Computed values

r²SCAN run on Cs2PdI2Cl4 (I4/mmm) finished: calculated Eg^dir = 1.151 eV
HISS run on (110)-oriented half-Heusler VRuSb surface, 10.6 Å thin film finished: calculated Eg^dir = 1.144 eV
HSE run on SrHOI (P6_3mc) finished: calculated Eg^dir = 4.578 eV
WC run on BeHg4Te5, (010) film, about 9 Å thick (on the ordered crystal's own axes), with S for the outermost Te finished: calculated Eg^dir = 0.604 eV
GGA-PBEsol run on MgTiO3 (P-1), (100) surface, 20.1 Å film finished: calculated Eg^dir = 3.532 eV; vs experiment: bulk MgTiO3 (geikielite, R-3): band gap 3.7 eV
GGA-PBEsol run on (010)-oriented Cs2Cd2SPo2 surface (C2/m), 9.4 Å thin film finished: calculated Eg^dir = 1.494 eV
HISS run on (001)-oriented BaHfSe3 surface (Cmcm), 7.8 Å thin film finished: calculated Eg^dir = 2.302 eV
rSCAN run on (001)-oriented beryllium diphosphide surface (P2_1/c), 3.4 Å thin film finished: calculated Eg^dir = 1.064 eV
HSE run on GaGe2Sb (I-42d) (remark: doubtful) finished: calculated Eg^dir = 0.298 eV
HSE run on (11-20)-oriented CaZrP2 surface (R3m), 5.7 Å thin film finished: calculated Eg^dir = 0.495 eV
HSE06+D3 run on Mo4S5Se2Te (Pm) finished: calculated Eg^dir = 1.999 eV
GGA-PBEsol run on VCoSi (R-3m) finished: calculated Eg^dir = 0.223 eV